Task: estimate the r2SCAN+rVV10 result for Ba₈IrAg₂ in C2/m.
Answer: average Bader volume per Ba atom 51.7 Å3, average Bader volume per Ir atom 43.4 Å3 and average Bader volume per Ag atom 45.6 Å3

Task: estimate the r2SCAN meta-GGA result for Ta4FeGa in P4/mcc.
Answer: average Bader volume per Ta atom 16.7 Å3, average Bader volume per Fe atom 14.5 Å3 and average Bader volume per Ga atom 16.8 Å3

Task: estimate the r2SCAN+rVV10 result for Ba₄RhCu in P2/m.
Answer: average Bader volume per Ba atom 44.5 Å3, average Bader volume per Rh atom 41.0 Å3 and average Bader volume per Cu atom 40.1 Å3

Task: estimate the r2SCAN meta-GGA result for SrCa₅Au₆ in Cmmm.
Answer: average Bader volume per Sr atom 18.5 Å3, average Bader volume per Ca atom 13.9 Å3 and average Bader volume per Au atom 33.6 Å3

Q: What does r2SCAN meta-GGA give for La6Ir3Ag in P21/m?
A: The average Bader volume per La atom is 26.5 Å3, the average Bader volume per Ir atom is 35.6 Å3 and the average Bader volume per Ag atom is 37.3 Å3.

Task: estimate the r2SCAN+U result for FeMoO4 in P21/c.
Answer: average Bader volume per Fe atom 9.8 Å3, average Bader volume per Mo atom 10.9 Å3 and average Bader volume per O atom 15.1 Å3

Q: What does r2SCAN meta-GGA give for LaNi₂Rh₃ in P6/mmm?
A: The average Bader volume per La atom is 19.7 Å3, the average Bader volume per Ni atom is 12.1 Å3 and the average Bader volume per Rh atom is 17.3 Å3.

Task: estimate the r2SCAN meta-GGA result for Sr₂YAgS₄ in P2/m.
Answer: average Bader volume per Ag atom 20.3 Å3, average Bader volume per Sr atom 18.4 Å3, average Bader volume per Y atom 14.8 Å3 and average Bader volume per S atom 30.8 Å3

Task: estimate the r2SCAN+U result for RbNiTc₂O₈ in C2/m.
Answer: average Bader volume per Rb atom 26.4 Å3, average Bader volume per Ni atom 8.6 Å3, average Bader volume per Tc atom 11.7 Å3 and average Bader volume per O atom 17.0 Å3

Task: estimate the r2SCAN meta-GGA result for MnB in I4₁/amd.
Answer: average Bader volume per Mn atom 8.9 Å3 and average Bader volume per B atom 7.9 Å3

Q: What does r2SCAN+U give for CuMn₃Fe₈O₁₆ in R3m?
A: The average Bader volume per Cu atom is 11.5 Å3, the average Bader volume per Mn atom is 11.5 Å3, the average Bader volume per Fe atom is 7.6 Å3 and the average Bader volume per O atom is 12.6 Å3.

Q: What does r2SCAN+rVV10 give for C₁₂H₂₀O₂ in P2₁?
A: The average Bader volume per C atom is 8.9 Å3, the average Bader volume per H atom is 6.1 Å3 and the average Bader volume per O atom is 15.4 Å3.

Q: What does r2SCAN meta-GGA give for HoPd₂Ge in Pnma?
A: The average Bader volume per Ho atom is 15.8 Å3, the average Bader volume per Pd atom is 19.9 Å3 and the average Bader volume per Ge atom is 16.2 Å3.

Task: estimate the r2SCAN+U result for NiV3O8 in C2.
Answer: average Bader volume per Ni atom 12.1 Å3, average Bader volume per V atom 8.1 Å3 and average Bader volume per O atom 19.2 Å3

Q: What does r2SCAN meta-GGA give for Y₃ScSe₄ in Cmmm?
A: The average Bader volume per Y atom is 16.0 Å3, the average Bader volume per Sc atom is 12.3 Å3 and the average Bader volume per Se atom is 31.0 Å3.

Q: What does r2SCAN+rVV10 give for hannayite ((NH₄)₂Mg₃(HPO₄)₄·8H₂O)?
A: The average Bader volume per N atom is 15.8 Å3, the average Bader volume per H atom is 1.8 Å3, the average Bader volume per Mg atom is 4.6 Å3, the average Bader volume per P atom is 2.9 Å3 and the average Bader volume per O atom is 16.5 Å3.

Task: estimate the r2SCAN meta-GGA result for LaIrPt in P-6m2.
Answer: average Bader volume per La atom 20.4 Å3, average Bader volume per Ir atom 23.7 Å3 and average Bader volume per Pt atom 23.6 Å3

Q: What does r2SCAN meta-GGA give for CaNiCu in Cm?
A: The average Bader volume per Ca atom is 14.4 Å3, the average Bader volume per Ni atom is 20.2 Å3 and the average Bader volume per Cu atom is 20.0 Å3.

Q: What does r2SCAN+rVV10 give for C₂₀H₁₆Cl₂N₄O₈Pt in P-1?
A: The average Bader volume per N atom is 11.7 Å3, the average Bader volume per H atom is 5.4 Å3, the average Bader volume per Pt atom is 24.8 Å3, the average Bader volume per C atom is 10.1 Å3, the average Bader volume per O atom is 16.6 Å3 and the average Bader volume per Cl atom is 5.4 Å3.

Q: What does r2SCAN+rVV10 give for CsK₂IBr₄ in C2/c?
A: The average Bader volume per Cs atom is 41.5 Å3, the average Bader volume per K atom is 23.2 Å3, the average Bader volume per I atom is 47.0 Å3 and the average Bader volume per Br atom is 46.2 Å3.

Q: What does r2SCAN+rVV10 give for YIn2PuSe4 in P2/m?
A: The average Bader volume per Y atom is 15.4 Å3, the average Bader volume per In atom is 29.0 Å3, the average Bader volume per Pu atom is 21.6 Å3 and the average Bader volume per Se atom is 33.6 Å3.

Q: What does r2SCAN meta-GGA give for BaIn₆ in P4/nbm?
A: The average Bader volume per Ba atom is 29.4 Å3 and the average Bader volume per In atom is 30.0 Å3.

Q: What does r2SCAN+rVV10 give for Gd₂H₂IBr₃ in P3m1?
A: The average Bader volume per Gd atom is 16.1 Å3, the average Bader volume per H atom is 7.7 Å3, the average Bader volume per I atom is 39.9 Å3 and the average Bader volume per Br atom is 34.0 Å3.

Task: estimate the r2SCAN meta-GGA result for CuMnFeTe4 in P4122.
Answer: average Bader volume per Cu atom 16.9 Å3, average Bader volume per Mn atom 12.7 Å3, average Bader volume per Fe atom 12.7 Å3 and average Bader volume per Te atom 33.1 Å3

Q: What does r2SCAN meta-GGA give for Hf₅ZrN₃ in C2/m?
A: The average Bader volume per Hf atom is 17.6 Å3, the average Bader volume per Zr atom is 15.9 Å3 and the average Bader volume per N atom is 11.9 Å3.

Task: estimate the r2SCAN meta-GGA result for LaMg₃Co in P2₁/m.
Answer: average Bader volume per La atom 25.6 Å3, average Bader volume per Mg atom 16.6 Å3 and average Bader volume per Co atom 37.0 Å3

Q: What does r2SCAN meta-GGA give for Cu₅ZnO₈ in F-43m?
A: The average Bader volume per Cu atom is 8.1 Å3, the average Bader volume per Zn atom is 10.4 Å3 and the average Bader volume per O atom is 11.1 Å3.

Task: estimate the r2SCAN+rVV10 result for Rb₈Ru₃O₈ in C2/m.
Answer: average Bader volume per Rb atom 27.3 Å3, average Bader volume per Ru atom 28.4 Å3 and average Bader volume per O atom 17.8 Å3

Q: What does r2SCAN+rVV10 give for CsTlHgBr₄ in P2₁/m?
A: The average Bader volume per Cs atom is 39.5 Å3, the average Bader volume per Tl atom is 31.7 Å3, the average Bader volume per Hg atom is 24.1 Å3 and the average Bader volume per Br atom is 38.2 Å3.

Q: What does r2SCAN meta-GGA give for K₂InSi₄O₁₀(OH) in P2₁/m?
A: The average Bader volume per K atom is 20.0 Å3, the average Bader volume per In atom is 11.5 Å3, the average Bader volume per H atom is 1.8 Å3, the average Bader volume per Si atom is 2.8 Å3 and the average Bader volume per O atom is 17.5 Å3.

Task: estimate the r2SCAN+rVV10 result for Ba2AuP2 in C2/m.
Answer: average Bader volume per Ba atom 26.9 Å3, average Bader volume per Au atom 25.8 Å3 and average Bader volume per P atom 28.5 Å3

Task: estimate the r2SCAN+rVV10 result for Rb7K5O6 in Amm2.
Answer: average Bader volume per Rb atom 31.1 Å3, average Bader volume per K atom 23.3 Å3 and average Bader volume per O atom 23.9 Å3